DFT results

Q: What does r2SCAN meta-GGA give for Al segregated at the Σ5 (310)[001] symmetric tilt grain boundary in fcc Rh (solute at the Rh site with the most free volume, 1 atom per 0.91 nm²) (remark: this method missed its lab check)?
A: The segregation energy relative to a substitutional site in bulk Rh (negative = favorable segregation) is 0.16 eV.